DFT-PBEsol gives aluminum replacing silicon (Al_Si) (10-fold site) in orthorhombic CoNiSi4 (Pmmn) (1 in every 16 substituted) a cell parameter a of 3.789 Å, a unit-cell edge length b of 5.360 Å, a cell length c of 7.542 Å, a mean distance between the dopant and its 10 nearest neighbours of 2.545 Å and a volume change per atom of 0.942 %.
DFT-PBEsol gives orthorhombic CoNiRu (Imm2) a cell parameter a of 2.553 Å, a unit-cell edge length b of 3.529 Å, a cell length c of 7.471 Å, a crystal density of 10.79 g/cm³, a mean nearest-neighbour distance of 2.478 Å and a closest atom–atom distance of 2.476 Å.
DFT (LDA) predicts that N substituting for O in ZrOS (P213) (25% N) has a cell parameter a of 5.648 Å, a mean distance between the dopant and its 3 nearest neighbours of 2.062 Å and a volume change per atom of 0.243 %.
DFT-PBEsol gives orthorhombic PbSO3 (Pnma) a cell parameter a of 7.878 Å, a unit-cell edge length b of 5.463 Å, a cell length c of 6.764 Å, a crystal density of 6.554 g/cm³, a mean nearest-neighbour distance of 1.739 Å and a mean nearest-neighbour (NN) distance of lead for a coordination number of 9 of 2.748 Å. In the lab, PbSO3 (Pnma) shows a density of 6.468 g/cm³.
DFT-PBEsol predicts that Zn substituting for Al in Cu2GaAlO4 (P-3m1) (under -1.2% of biaxial strain in the (0001) plane, 1 in 4) has a cell parameter a of 2.877 Å, a cell length c of 11.44 Å, a mean distance between the dopant and its 6 nearest neighbours of 2.026 Å and a volume change per atom of 0.151 %.
DFT-PBE gives orthorhombic ordered Mg0.5Zn0.5F2 (Cmmm) a cell parameter a of 6.702 Å, a unit-cell edge length b of 6.725 Å, a cell length c of 3.134 Å, a crystal density of 3.895 g/cm³, a mean nearest-neighbour distance of 2.025 Å and a closest atom–atom distance of 2.011 Å.
DFT-PBEsol gives orthorhombic TiSi2O6 (C222) a cell parameter a of 5.150 Å, a unit-cell edge length b of 9.424 Å and a cell length c of 5.818 Å.
DFT-PBEsol predicts that orthorhombic FeNiF4 (Cmmm) has a cell parameter a of 6.639 Å, a unit-cell edge length b of 6.745 Å, a cell length c of 3.094 Å, a crystal density of 4.568 g/cm³, a mean nearest-neighbour distance of 2.006 Å and a closest atom–atom distance of 2.000 Å.
DFT-PBE gives W substituting for Ta in TaMoN (P4/nmm) (25% W) a cell parameter a of 3.077 Å, a cell length c of 7.837 Å, a mean distance between the dopant and its 5 nearest neighbours of 2.214 Å and a volume change per atom of -0.782 %.
DFT-PBE predicts that trigonal ZnSnAs2 (P3m1) has a cell parameter a of 4.192 Å, a cell length c of 6.900 Å, a crystal density of 5.281 g/cm³, a mean nearest-neighbour distance of 2.544 Å and a closest atom–atom distance of 2.460 Å. When ZnSnAs2 (chalcopyrite, I-42d) is measured, the density is 5.53 g/cm³ (pycnometric).
DFT-PBEsol gives tetragonal ordered Fe2Sb0.5As0.5 (P4mm) a cell parameter a of 3.730 Å, a cell length c of 5.865 Å, a crystal density of 8.551 g/cm³, a mean nearest-neighbour distance of 2.451 Å and a mean nearest-neighbour (NN) distance of antimony for a coordination number of 9 of 2.599 Å.
DFT-PBE predicts that cubic Ti3Co20B6 (Fm-3m) has a cell parameter a of 10.49 Å. Experimentally, it has a = 10.526 Å (298 K).